{"formula": "WNi₄Ru", "sg": "Cmmm, No. 65", "xc": "r2SCAN", "5d orbital population per W atom (occupied states)": 4.9, "EF-referenced center of mass of the occupied W 5d partial DOS [eV]": -3.81, "3d orbital population per Ni atom (occupied states)": 8.8, "EF-referenced center of mass of the occupied Ni 3d partial DOS [eV]": -2.11, "4d orbital population per Ru atom (occupied states)": 7.4, "EF-referenced center of mass of the occupied Ru 4d partial DOS [eV]": -3.45}
{"formula": "VNiP", "sg": "Pnma, No. 62", "xc": "r2SCAN", "3d orbital population per V atom (occupied states)": 4.1, "EF-referenced center of mass of the occupied V 3d partial DOS [eV]": -2.23, "3d orbital population per Ni atom (occupied states)": 8.8, "EF-referenced center of mass of the occupied Ni 3d partial DOS [eV]": -2.92, "3p orbital population per P atom (occupied states)": 3.9, "EF-referenced center of mass of the occupied P 3p partial DOS [eV]": -5.64}
{"formula": "Pt₂AgZn₆", "sg": "C2/m, No. 12", "xc": "r2SCAN", "5d orbital population per Pt atom (occupied states)": 9.4, "EF-referenced center of mass of the occupied Pt 5d partial DOS [eV]": -3.57, "4d orbital population per Ag atom (occupied states)": 9.8, "EF-referenced center of mass of the occupied Ag 4d partial DOS [eV]": -5.52, "3d orbital population per Zn atom (occupied states)": 10, "EF-referenced center of mass of the occupied Zn 3d partial DOS [eV]": -7.78}
{"formula": "Ni3CuBe2", "sg": "P4/mmm", "xc": "r2SCAN", "3d orbital population per Ni atom (occupied states)": 8.9, "EF-referenced center of mass of the occupied Ni 3d partial DOS [eV]": -2.12, "3d orbital population per Cu atom (occupied states)": 9.7, "EF-referenced center of mass of the occupied Cu 3d partial DOS [eV]": -2.88}
{"formula": "gersdorffite (NiAsS)", "sg": "P2₁3, No. 198", "xc": "r2SCAN", "3p orbital population per S atom (occupied states)": 4.5, "EF-referenced center of mass of the occupied S 3p partial DOS [eV]": -4.79}
{"formula": "Sr₄OI₆", "sg": "P6₃mc, No. 186", "xc": "r2SCAN+rVV10", "2p orbital population per O atom (occupied states)": 5.4, "mean energy of the filled oxygen 2p states measured from the valence band edge [eV]": -1.19, "5p orbital population per I atom (occupied states)": 5.7, "mean energy of the filled iodine 5p states measured from the valence band edge [eV]": -1.48}
{"formula": "ScCo₆As₄", "sg": "P-6m2, No. 187", "xc": "r2SCAN", "4p orbital population per As atom (occupied states)": 3.8, "EF-referenced center of mass of the occupied As 4p partial DOS [eV]": -5.07}
{"formula": "C6H9Cl3N2O5Sn", "sg": "P-1", "xc": "r2SCAN+rVV10", "2p orbital population per N atom (occupied states)": 3.6, "mean energy of the filled nitrogen 2p states measured from the valence band edge [eV]": -6.25, "1s orbital population per H atom (occupied states)": 0.5, "mean energy of the filled hydrogen 1s states measured from the valence band edge [eV]": -6.18, "5s orbital population per Sn atom (occupied states)": 0.9, "mean energy of the filled tin 5s states measured from the valence band edge [eV]": -8.54}
{"formula": "TiNbSb", "sg": "Pnma, No. 62", "xc": "r2SCAN", "5p orbital population per Sb atom (occupied states)": 3.6, "EF-referenced center of mass of the occupied Sb 5p partial DOS [eV]": -4.15}
{"formula": "K₃Pm₂DyS₆", "sg": "C2/m, No. 12", "xc": "r2SCAN+rVV10", "3p orbital population per K atom (occupied states)": 6.0, "mean energy of the filled potassium 3p states measured from the valence band edge [eV]": -12.64, "5d orbital population per Pm atom (occupied states)": 1.8, "5d orbital population per Dy atom (occupied states)": 1.8, "3p orbital population per S atom (occupied states)": 4.9, "mean energy of the filled sulfur 3p states measured from the valence band edge [eV]": -1.34}
{"formula": "RbCd₂GaO₄", "sg": "I-42m, No. 121", "xc": "r2SCAN", "4p orbital population per Ga atom (occupied states)": 0.8, "mean energy of the filled gallium 4p states measured from the valence band edge [eV]": -2.73, "2p orbital population per O atom (occupied states)": 5.2, "mean energy of the filled oxygen 2p states measured from the valence band edge [eV]": -1.59}
{"formula": "Zr₂NiIr", "sg": "Pmn2₁, No. 31", "xc": "r2SCAN", "4d orbital population per Zr atom (occupied states)": 3.0, "EF-referenced center of mass of the occupied Zr 4d partial DOS [eV]": -2.55, "3d orbital population per Ni atom (occupied states)": 8.8, "EF-referenced center of mass of the occupied Ni 3d partial DOS [eV]": -2.02, "5d orbital population per Ir atom (occupied states)": 8.0, "EF-referenced center of mass of the occupied Ir 5d partial DOS [eV]": -3.29}
{"formula": "Sc₆SnGe₂Te₃", "sg": "C2/m, No. 12", "xc": "r2SCAN", "5p orbital population per Te atom (occupied states)": 4.7, "EF-referenced center of mass of the occupied Te 5p partial DOS [eV]": -3.59}
{"formula": "Ba₂MgGa₃Sn₄", "sg": "P-4m2, No. 115", "xc": "r2SCAN", "5p orbital population per Ba atom (occupied states)": 6.0, "EF-referenced center of mass of the occupied Ba 5p partial DOS [eV]": -14.40, "4s orbital population per Ga atom (occupied states)": 1.3, "EF-referenced center of mass of the occupied Ga 4s partial DOS [eV]": -6.53, "4p orbital population per Ga atom (occupied states)": 2.3, "EF-referenced center of mass of the occupied Ga 4p partial DOS [eV]": -3.67}
{"formula": "CaAu₄Al", "sg": "Cmcm, No. 63", "xc": "r2SCAN", "5d orbital population per Au atom (occupied states)": 9.7, "EF-referenced center of mass of the occupied Au 5d partial DOS [eV]": -4.77, "3p orbital population per Al atom (occupied states)": 2.5, "EF-referenced center of mass of the occupied Al 3p partial DOS [eV]": -3.91}
{"formula": "NiRhPdAl", "sg": "F-43m, No. 216", "xc": "r2SCAN", "3d orbital population per Ni atom (occupied states)": 8.7, "EF-referenced center of mass of the occupied Ni 3d partial DOS [eV]": -1.78, "4d orbital population per Rh atom (occupied states)": 8.5, "EF-referenced center of mass of the occupied Rh 4d partial DOS [eV]": -2.64, "4d orbital population per Pd atom (occupied states)": 9.3, "EF-referenced center of mass of the occupied Pd 4d partial DOS [eV]": -3.68}